{"formula": "B-doped Σ19 (116)[1-10] symmetric tilt grain boundary of bcc W", "case": "interstitial site, solute coverage 3.23 atoms/nm²", "xc": "r2SCAN", "shortest B-W distance [Å]": 2.30, "Bader charge of the B solute [e]": -1.19, "expansion normal to the boundary, relative to the clean one [Å]": 0.06}